Cd<sub>2</sub>GePSb<sub>3</sub>Sn in P1, No. 1 / MS-PBEl / energy of mixing from Cd2Sn2PSb3 and Cd2Ge2PSb3 in the C2 structure 3.142 meV/atom